First-principles data

formula & symmetry & theory & remark & energy of mixing from Na2GeBr4 and Na2GeCl4 in the Cmmm structure [meV/atom] \\
\hline
orthorhombic Na$_{2}$GeBr$_{3}$Cl & Amm2 & PET-OMat-S (machine-learned potential) & doubtful: the cell and its end members may not have kept one structure & 6.510 \\